formula, case, method, remark, result
reaction Rh(CH2CHCHCH2)(Cp)* + H* → Rh(CH2CHCHCH2)* + CpH* on Rh(100), -, harmonic transition-state theory on rev-vdW-DF2, "this method missed its lab check on barriers; the saddle is only one stage's, and another may be higher; DFT didn't follow the whole path", "log10(k_rev/s⁻¹) at 300 °C, per site at unit coverages 5.4"
the reaction CoCl2* → CoCl* + Cl* on Si-terminated CoSi2(111) precovered with 16.1 Si per nm², 1.12 nm² cell, harmonic transition-state theory on r2SCAN+rVV10//rev-vdW-DF2, the same calculation in rev-vdW-DF2 missed its lab check on clean surfaces' barriers, "log10(k_rev/s⁻¹) at 300 °C, per site at unit coverages 3.0; log10 of the probability of reaction per surface impingement from the gas at 300 °C 0.0"